Computed values

alpha-cristobalite SiO2 (101) surface carrying 4.9 × 10¹⁴ single silanols/cm², band of the bend of OH bonded to Si (mixed with the motion of the slab's own bonds; Si-O stretch of OH bonded to Si; the lower in wavenumber of 2 such; one mode per cell) at the reacting site after the step Mg-O-H* + HfCl4 → Mg-O-HfCl3* + HCl (earlier: MgCp2 binds at O-H and loses Cp as CpH, then H2O replaces the grafted group's Cp with OH, releasing CpH), 1.6 nm² surface cell; r2SCAN+rVV10 (remark: the product may have lower forms; less sure, as it couples to atoms that were held); relative contribution of the named vibration to the band 56 %